First-principles data

Within r2SCAN+rVV10, an F atom (in F5W; bonded to W, and to Zn of the surface) of the adsorbed product of the step O-H* + WF6 → O-WF5* + HF on (0001)-oriented wurtzite-phase ZnO, surface-hydroxylated to 5.6 bridging OH groups/nm² (coverage 0.92 × 10¹⁴ cm⁻²) (remark: the slab has an unscreened polarization field; the product may have lower forms) is found to have a fluorine–tungsten bond length of 2.08 Å, a F–Zn bond length to the surface of 1.99 Å and a height h above the top non-H atom of the adsorbate-free slab of 0.3 Å.
Within scalar-relativistic ωB97M-V, a free pair of neutral argon and bromine atoms (energy: CM frame, scattering: classical, potential: repulsive part, state: lowest found) (remark: not checked against measurements) is found to have a momentum-transport cross section for collisions at 100 eV of 4.11 Å², a momentum-transport cross section for collisions at 300 eV of 2.40 Å², a momentum-transport cross section for collisions at 1000 eV of 1.14 Å² and a momentum-transport cross section for collisions at 3000 eV of 0.551 Å².